* GaInSe2, two-dimensional crystal, uniaxial Δa/a_0 = +2% at fixed transverse dimensions, with a the shortest lattice vector: HSE06@PBE (remark: doubtful) ionization potential (IP) 6.43 eV